Relaxed structures from a DFT study of Cd on Zn's site at the perfect basal screw dislocation in ZnO (P63mc)

They can include metastable forms and reference structures, such as a clean host or a free molecule. Learned potentials proposed many of the starting structures, and made any amorphous part.

The defect in the dipole's cell (CdO288Zn287), relaxed in r2SCAN:
576
Lattice="16.8602 -15.5683 1.6174 16.7856 15.5684 -1.618 0 0 12.941" pbc="T T T"
O 23.589 7.454 -0.676
Zn 10.475 8.087 -0.652
O 12.344 7.47 -0.467
Zn 21.732 8.095 -0.482
O 21.722 10.076 -0.47
Zn 12.354 10.689 -0.48
O 21.718 4.885 -0.383
Zn 12.355 5.492 -0.398
O 18.156 7.419 -0.386
Cd 16.099 8.082 -0.377
O 16.103 10.258 -0.389
Zn 18.003 10.743 -0.383
O 16.104 4.911 -0.301
Zn 18.006 5.462 -0.3
O 17.981 12.713 -0.303
Zn 16.095 13.289 -0.298
O 12.33 2.262 -0.187
Zn 21.702 2.913 -0.208
O 17.957 2.294 -0.131
Zn 16.093 2.922 -0.127
O 16.139 -0.303 0.131
Zn 18.004 0.324 0.126
O 21.763 -0.303 0.187
Zn 12.381 0.304 0.194
O 3.934 2.291 0.208
Zn 30.109 2.909 0.181
O 18.001 -2.894 0.305
Zn 16.131 -2.276 0.299
Zn 23.606 0.35 0.33
O 12.387 -2.909 0.383
Zn 21.75 -2.276 0.398
O 10.537 -0.31 0.413
O 26.311 2.244 0.365
Zn 7.711 2.863 0.462
O 23.612 -2.88 0.612
Zn 10.53 -2.274 0.582
O 7.709 4.84 0.59
Zn 26.372 5.474 0.614
O 10.528 -5.503 0.678
Zn 23.618 -4.859 0.656
O 27.351 -5.503 0.942
Zn 24.522 8.089 0.944
Zn 6.798 -4.86 0.966
O 6.79 -2.88 1.01
Zn 27.352 -2.267 1.037
O 24.538 4.84 1.032
Zn 9.544 5.472 1.008
O 9.536 7.452 0.966
O 13.292 10.068 1.138
O 29.209 -2.905 1.235
Zn 4.928 -2.271 1.223
O 27.361 -0.303 1.207
Zn 24.537 2.863 1.159
O 13.278 4.852 1.222
Zn 20.786 5.509 1.239
O 20.821 7.481 1.152
Zn 13.238 8.093 1.18
O 18.915 10.082 1.235
Zn 20.788 10.7 1.152
Zn 6.782 0.352 1.29
O 9.484 2.24 1.253
O 18.924 4.871 1.335
Zn 15.145 5.456 1.347
Zn 18.961 8.105 1.258
Zn 15.145 10.734 1.256
O 15.15 12.705 1.33
Zn 18.912 13.309 1.325
O 4.939 -0.297 1.433
Zn 29.204 0.324 1.423
O 20.761 2.279 1.413
Zn 13.276 2.888 1.434
O 15.059 7.415 1.396
O 32.962 -0.3 1.486
Zn 1.182 0.323 1.493
O 15.151 2.289 1.489
Zn 18.902 2.902 1.493
O 15.189 -13.28 1.744
O 18.95 -0.301 1.744
Zn 15.195 0.317 1.746
Zn 18.934 -12.65 1.752
O 13.334 -0.31 1.817
Zn 20.816 0.329 1.797
O 29.16 2.283 1.801
Zn 4.877 2.919 1.829
O 18.945 -10.677 1.918
Zn 15.203 -10.066 1.921
O 15.194 -2.901 1.917
Zn 18.94 -2.274 1.92
O 13.338 -10.692 2.015
Zn 20.811 -10.056 2.002
O 15.198 -8.091 2
Zn 18.941 -7.464 2.005
O 18.945 -5.488 2.002
Zn 15.198 -4.875 2.004
O 20.807 -2.893 2.019
Zn 13.326 -2.281 1.998
O 24.615 -0.278 1.99
Zn 9.549 0.329 2.021
Zn 27.305 2.895 1.982
O 20.808 -8.082 2.103
Zn 13.33 -7.476 2.086
O 13.333 -5.501 2.1
Zn 20.814 -4.871 2.089
O 6.707 2.251 2.053
O 9.573 -2.895 2.204
Zn 24.565 -2.25 2.223
O 27.328 4.856 2.231
Zn 6.759 5.476 2.211
O 9.588 -8.115 2.273
Zn 24.545 -7.478 2.297
O 24.555 -5.498 2.273
Zn 9.588 -4.871 2.293
O 7.734 -5.499 2.584
Zn 26.408 -4.868 2.562
Zn 7.743 -2.251 2.634
O 10.493 4.849 2.627
Zn 23.591 5.474 2.648
O 23.596 7.454 2.565
Zn 10.454 8.089 2.592
O 26.396 -2.891 2.651
O 3.99 -2.892 2.84
Zn 26.372 0.332 2.835
O 23.534 2.25 2.804
Zn 12.349 5.491 2.842
O 12.306 7.463 2.795
O 17.97 7.485 2.847
Zn 21.746 8.102 2.77
O 16.101 10.078 2.85
O 21.726 10.08 2.77
Zn 12.347 10.687 2.759
Zn 30.139 -2.265 2.856
O 7.791 -0.278 2.866
Zn 10.478 2.889 2.873
O 16.113 4.861 2.949
O 21.724 4.885 2.858
Zn 17.972 5.506 2.937
Zn 16.098 8.102 2.903
Zn 17.969 10.703 2.852
O 17.966 12.678 2.933
Zn 16.098 13.307 2.945
O 30.152 -0.296 3.037
Zn 21.703 2.913 3.029
O 2.13 -0.289 3.112
Zn 3.994 0.34 3.058
Zn 32.018 0.318 3.105
O 12.332 2.268 3.054
O 17.962 2.278 3.108
Zn 16.096 2.893 3.117
O 17.997 -13.278 3.368
Zn 16.13 -12.659 3.362
O 16.138 -0.305 3.365
O 21.762 -0.301 3.424
Zn 12.383 0.309 3.432
Zn 18.007 0.313 3.363
O 3.933 2.29 3.444
Zn 30.11 2.907 3.418
O 16.141 -10.686 3.539
Zn 18.006 -10.059 3.535
O 18.001 -2.894 3.54
Zn 16.131 -2.278 3.533
O 21.75 -10.678 3.62
Zn 12.398 -10.073 3.633
O 18.004 -8.085 3.623
Zn 16.135 -7.468 3.617
O 16.138 -5.493 3.623
Zn 18.006 -4.87 3.618
O 12.387 -2.911 3.617
Zn 21.749 -2.274 3.634
O 10.538 -0.308 3.649
Zn 23.605 0.351 3.566
O 26.311 2.244 3.601
O 12.391 -8.098 3.704
Zn 21.752 -7.469 3.719
O 21.756 -5.491 3.707
Zn 12.391 -4.884 3.716
Zn 7.71 2.863 3.697
O 23.612 -2.879 3.847
Zn 10.53 -2.272 3.817
O 7.706 4.839 3.825
Zn 26.375 5.474 3.85
O 23.607 -8.112 3.916
Zn 10.526 -7.482 3.892
O 10.529 -5.504 3.914
Zn 23.617 -4.858 3.89
O 27.344 -5.501 4.179
Zn 6.802 -4.857 4.203
O 6.792 -2.879 4.246
Zn 9.541 5.472 4.244
O 9.522 7.45 4.21
Zn 24.528 8.09 4.183
Zn 27.35 -2.268 4.273
O 24.542 4.84 4.27
O 27.361 -0.304 4.443
Zn 24.538 2.863 4.396
O 20.779 7.485 4.372
Zn 13.284 8.087 4.388
O 13.295 10.065 4.37
Zn 20.778 10.7 4.385
O 29.208 -2.907 4.471
Zn 4.93 -2.272 4.461
Zn 6.783 0.351 4.526
O 9.483 2.24 4.49
O 13.299 4.868 4.455
Zn 20.778 5.51 4.47
O 15.149 7.469 4.501
Zn 18.913 8.104 4.469
O 18.909 10.081 4.469
Zn 15.158 10.698 4.469
O 20.756 2.285 4.649
O 18.912 4.889 4.556
Zn 15.164 5.496 4.556
O 15.157 12.672 4.555
Zn 18.905 13.298 4.552
O 4.939 -0.298 4.669
O 32.963 -0.291 4.725
Zn 1.184 0.33 4.731
Zn 29.205 0.319 4.661
O 15.148 2.276 4.73
Zn 13.284 2.902 4.67
Zn 18.898 2.916 4.722
O 15.189 -13.281 4.98
Zn 18.933 -12.65 4.986
O 18.951 -0.304 4.983
Zn 15.194 0.309 4.984
Zn 20.814 0.334 5.033
O 29.161 2.279 5.039
O 13.332 -0.314 5.053
Zn 4.876 2.917 5.065
O 18.944 -10.678 5.153
Zn 15.204 -10.066 5.156
Zn 20.81 -10.056 5.238
O 15.199 -8.092 5.235
Zn 18.94 -7.465 5.24
O 18.945 -5.489 5.236
Zn 15.198 -4.877 5.239
O 15.194 -2.902 5.152
Zn 13.325 -2.284 5.233
Zn 18.94 -2.276 5.157
O 24.615 -0.277 5.225
Zn 27.306 2.894 5.218
O 13.339 -10.693 5.251
O 20.807 -8.082 5.338
Zn 13.331 -7.477 5.321
O 13.333 -5.502 5.335
Zn 20.813 -4.872 5.323
O 20.808 -2.894 5.254
Zn 9.55 0.329 5.257
O 6.706 2.25 5.289
O 9.575 -2.894 5.439
Zn 6.756 5.475 5.447
O 9.591 -8.116 5.51
Zn 24.536 -7.477 5.536
O 24.551 -5.497 5.509
Zn 9.591 -4.87 5.529
Zn 24.564 -2.25 5.458
O 27.331 4.854 5.467
O 7.737 -5.498 5.821
Zn 26.405 -4.868 5.8
O 23.581 7.456 5.793
Zn 10.475 8.085 5.817
O 26.395 -2.891 5.887
Zn 7.745 -2.25 5.871
O 10.501 4.851 5.859
Zn 23.587 5.475 5.881
O 23.532 2.251 6.039
O 12.337 7.466 6.002
Zn 21.725 8.099 5.989
O 21.721 10.078 6.001
Zn 12.352 10.684 5.989
O 3.986 -2.892 6.074
Zn 30.148 -2.278 6.09
O 7.792 -0.278 6.102
Zn 26.372 0.331 6.07
Zn 10.481 2.89 6.107
O 21.719 4.888 6.088
Zn 12.356 5.493 6.073
O 17.973 7.483 6.084
Zn 16.105 8.106 6.09
O 16.104 10.081 6.083
Zn 17.972 10.702 6.089
O 16.107 4.873 6.169
Zn 17.97 5.507 6.172
O 17.966 12.677 6.167
Zn 16.095 13.296 6.173
O 2.127 -0.298 6.345
O 30.156 -0.307 6.273
Zn 3.991 0.337 6.294
Zn 32.016 0.322 6.344
O 12.335 2.271 6.285
O 17.96 2.285 6.339
Zn 16.093 2.903 6.345
Zn 21.701 2.916 6.263
O 17.997 -13.273 6.605
Zn 16.13 -12.657 6.597
O 16.141 -0.309 6.601
Zn 18.006 0.319 6.597
O 21.762 -0.3 6.658
Zn 12.383 0.312 6.666
O 3.932 2.287 6.68
Zn 30.109 2.909 6.654
O 16.14 -10.685 6.774
Zn 18.006 -10.059 6.771
O 18.002 -2.898 6.775
Zn 16.132 -2.281 6.768
Zn 23.604 0.351 6.801
O 26.311 2.243 6.836
O 21.748 -10.68 6.856
Zn 12.399 -10.073 6.868
O 12.393 -8.098 6.939
O 18.004 -8.085 6.859
Zn 16.135 -7.469 6.852
O 16.138 -5.494 6.858
O 21.754 -5.491 6.942
Zn 18.006 -4.872 6.853
O 12.387 -2.913 6.853
Zn 21.748 -2.274 6.869
O 10.539 -0.307 6.884
Zn 7.711 2.862 6.932
Zn 21.747 -7.469 6.956
Zn 12.393 -4.885 6.951
Zn 10.529 -7.482 7.128
O 10.53 -5.504 7.149
Zn 23.615 -4.858 7.126
O 23.611 -2.879 7.082
Zn 10.532 -2.271 7.053
O 7.708 4.839 7.059
Zn 26.374 5.473 7.084
O 23.6 -8.114 7.154
O 27.348 -5.503 7.412
Zn 6.797 -4.858 7.436
O 9.528 7.45 7.43
Zn 24.524 8.09 7.409
O 6.79 -2.879 7.481
Zn 27.354 -2.269 7.507
O 24.54 4.839 7.501
Zn 9.543 5.472 7.475
Zn 24.537 2.863 7.63
O 20.778 7.485 7.603
Zn 13.283 8.088 7.615
O 13.294 10.066 7.606
Zn 20.778 10.7 7.619
O 29.21 -2.91 7.705
Zn 4.928 -2.272 7.694
O 27.362 -0.304 7.677
O 9.484 2.24 7.723
O 13.299 4.868 7.691
Zn 20.778 5.51 7.705
O 15.15 7.469 7.678
Zn 18.912 8.104 7.701
O 18.909 10.081 7.707
Zn 15.157 10.698 7.698
Zn 6.782 0.351 7.761
O 18.912 4.889 7.787
Zn 15.164 5.497 7.783
O 15.157 12.672 7.787
Zn 18.905 13.299 7.786
O 4.939 -0.298 7.903
Zn 29.206 0.317 7.894
O 20.756 2.284 7.883
Zn 13.284 2.901 7.904
O 32.961 -0.3 7.957
Zn 1.183 0.325 7.964
O 15.147 2.273 7.958
Zn 18.898 2.916 7.954
O 15.189 -13.279 8.216
Zn 18.934 -12.649 8.223
O 18.952 -0.306 8.215
Zn 15.193 0.306 8.215
O 13.332 -0.317 8.286
Zn 20.813 0.333 8.267
O 29.16 2.277 8.273
Zn 4.877 2.917 8.299
O 18.944 -10.677 8.389
Zn 15.204 -10.065 8.392
O 15.195 -2.902 8.389
Zn 18.941 -2.278 8.39
O 13.339 -10.692 8.487
Zn 20.81 -10.056 8.474
O 15.199 -8.091 8.471
Zn 18.94 -7.464 8.477
O 18.944 -5.488 8.473
Zn 15.199 -4.876 8.475
O 20.808 -2.895 8.489
Zn 13.325 -2.286 8.468
O 24.615 -0.278 8.46
Zn 9.55 0.329 8.491
O 6.707 2.251 8.524
Zn 27.306 2.894 8.452
O 20.806 -8.082 8.576
Zn 13.331 -7.476 8.557
O 13.334 -5.501 8.572
Zn 20.813 -4.872 8.56
O 9.588 -8.116 8.742
O 24.552 -5.498 8.743
O 9.574 -2.894 8.674
Zn 24.564 -2.25 8.693
O 27.329 4.855 8.702
Zn 6.76 5.476 8.681
Zn 24.54 -7.478 8.766
Zn 9.589 -4.87 8.763
Zn 26.406 -4.868 9.031
O 23.592 7.454 9.023
Zn 10.459 8.09 9.044
O 7.736 -5.498 9.052
O 26.395 -2.891 9.12
Zn 7.744 -2.25 9.104
O 10.496 4.849 9.093
Zn 23.589 5.474 9.115
O 12.314 7.464 9.214
Zn 21.741 8.102 9.21
O 21.725 10.08 9.233
Zn 12.347 10.689 9.22
O 3.985 -2.892 9.308
Zn 30.148 -2.277 9.324
O 7.792 -0.278 9.336
Zn 26.372 0.332 9.304
O 23.533 2.249 9.273
Zn 10.48 2.889 9.341
O 21.722 4.884 9.319
Zn 12.351 5.492 9.304
O 17.969 7.485 9.32
Zn 16.096 8.103 9.278
O 16.099 10.078 9.317
Zn 17.968 10.704 9.325
O 16.113 4.857 9.387
Zn 17.971 5.506 9.406
O 17.965 12.679 9.402
Zn 16.098 13.312 9.399
O 30.156 -0.306 9.507
Zn 3.991 0.337 9.528
O 12.333 2.264 9.515
Zn 21.702 2.913 9.497
O 2.128 -0.297 9.578
Zn 32.016 0.325 9.574
O 17.962 2.274 9.568
Zn 16.096 2.889 9.572
O 17.996 -13.277 9.839
Zn 16.131 -12.655 9.832
O 16.136 -0.305 9.838
Zn 18.006 0.31 9.829
O 21.762 -0.302 9.891
Zn 12.383 0.306 9.898
O 3.932 2.288 9.914
Zn 30.108 2.911 9.887
O 16.141 -10.683 10.01
Zn 18.007 -10.057 10.006
O 18.001 -2.893 10.012
Zn 16.13 -2.278 10.005
Zn 23.605 0.35 10.036
O 21.751 -10.679 10.091
Zn 12.397 -10.071 10.103
O 18.004 -8.083 10.095
Zn 16.135 -7.467 10.088
O 16.138 -5.492 10.094
Zn 18.006 -4.869 10.09
O 12.387 -2.911 10.089
Zn 21.749 -2.276 10.103
O 10.537 -0.309 10.12
O 26.31 2.244 10.071
O 12.389 -8.097 10.174
Zn 21.753 -7.469 10.191
O 21.757 -5.49 10.178
Zn 12.391 -4.884 10.187
Zn 7.712 2.864 10.167
O 23.612 -2.88 10.318
Zn 10.53 -2.273 10.288
O 7.709 4.841 10.295
Zn 26.372 5.474 10.319
O 23.608 -8.112 10.388
Zn 10.525 -7.482 10.362
O 10.528 -5.504 10.384
Zn 23.618 -4.859 10.362
O 27.344 -5.5 10.647
Zn 24.521 8.088 10.647
Zn 6.801 -4.857 10.67
O 6.791 -2.878 10.715
Zn 27.35 -2.268 10.741
O 24.538 4.84 10.738
Zn 9.545 5.473 10.711
O 9.536 7.453 10.673
O 15.067 7.409 10.786
O 20.816 7.479 10.826
Zn 13.241 8.096 10.829
O 13.292 10.072 10.838
O 29.207 -2.906 10.938
Zn 4.929 -2.271 10.927
O 27.362 -0.303 10.911
Zn 24.536 2.863 10.865
O 13.278 4.851 10.924
Zn 20.782 5.507 10.936
Zn 18.957 8.107 10.911
O 18.914 10.084 10.939
Zn 15.146 10.74 10.911
Zn 20.787 10.702 10.852
Zn 6.783 0.352 10.995
O 9.485 2.241 10.959
O 18.922 4.865 11.006
Zn 15.147 5.456 10.992
O 15.148 12.71 11.01
Zn 18.91 13.313 11.013
O 4.939 -0.297 11.137
Zn 29.205 0.322 11.126
O 20.762 2.278 11.118
Zn 13.276 2.887 11.138
O 32.964 -0.287 11.188
Zn 1.185 0.333 11.196
O 15.152 2.29 11.2
Zn 18.902 2.896 11.183
O 15.188 -13.276 11.449
Zn 18.934 -12.647 11.456
O 13.335 -0.312 11.521
O 18.95 -0.3 11.454
Zn 15.195 0.318 11.454
Zn 20.816 0.328 11.503
O 29.16 2.282 11.506
Zn 4.877 2.919 11.533
O 18.946 -10.676 11.623
Zn 15.203 -10.064 11.627
O 15.195 -2.901 11.624
Zn 18.94 -2.274 11.628
O 13.338 -10.69 11.721
Zn 20.812 -10.055 11.708
O 15.198 -8.09 11.706
Zn 18.941 -7.463 11.712
O 18.945 -5.487 11.708
Zn 15.198 -4.876 11.711
O 20.807 -2.894 11.724
Zn 13.326 -2.282 11.703
O 24.615 -0.278 11.695
Zn 9.549 0.329 11.727
Zn 27.305 2.895 11.688
O 20.808 -8.081 11.81
Zn 13.329 -7.475 11.792
O 13.333 -5.501 11.807
Zn 20.814 -4.871 11.795
O 6.707 2.251 11.758
O 9.573 -2.895 11.909
Zn 24.565 -2.25 11.929
O 27.328 4.856 11.937
Zn 6.76 5.476 11.917
O 9.587 -8.116 11.978
Zn 24.545 -7.478 12.004
O 24.554 -5.498 11.98
Zn 9.588 -4.871 11.999
O 7.734 -5.5 12.288
Zn 26.408 -4.868 12.27
Zn 7.743 -2.251 12.34
O 10.498 4.853 12.331
O 26.396 -2.891 12.357
Zn 23.587 5.475 12.351
O 3.988 -2.89 12.542
Zn 26.372 0.332 12.539
O 23.533 2.25 12.509
Zn 30.136 -2.263 12.558
O 7.791 -0.278 12.572
Zn 10.479 2.892 12.578
O 30.151 -0.295 12.742
O 2.13 -0.285 12.81
Zn 3.995 0.341 12.763
Zn 32.018 0.318 12.813
O 17.997 -13.27 13.073
Zn 16.129 -12.656 13.068
O 16.141 -10.684 13.244
Zn 18.007 -10.059 13.241
O 21.751 -10.678 13.325
Zn 12.397 -10.072 13.339
O 18.004 -8.084 13.33
Zn 16.135 -7.468 13.323
O 16.138 -5.493 13.329
Zn 18.005 -4.869 13.324
O 12.389 -8.097 13.409
Zn 21.753 -7.469 13.426
O 21.756 -5.49 13.413
Zn 12.391 -4.883 13.422
O 23.608 -8.112 13.623
Zn 10.525 -7.481 13.597
